formula & symmetry & case & theory & result \\
\hline
thorium indium lead telluride ThIn$_{2}$PbTe$_{4}$ & P2/m & Sb at the Te position (next to 3 In, 2 Pb and 1 Th), 1/16 substitution & HSE06 & calculated widest DOS gap near the Fermi level E$_{F}$ 0.436 eV; calculated gap between the highest occupied and lowest unoccupied levels 0.000 eV \\
BaSrAu6Ga4 & P6/mmm & - & r2SCAN & formation energy -0.49 eV per atom \\